compound  space group  system  theory  theoretical smallest direct gap [eV]
trigonal SnPb₂SeTe₂  P3̄m1  (112̄0) surface plane, 4.4 Å thick  GGA-PBEsol  1.025
ZnF₂  -  slab model of the (001) surface, thickness ~8 Å, Cd replacing the outermost Zn atoms  HSE06@PBE  5.415